1. wurtzite AlN (space group P63mc), Sc on Al's site, charge 0: DFT-r2SCAN Bader charge on a single Al atom at 4.9 Å from the defect centre 2.40 e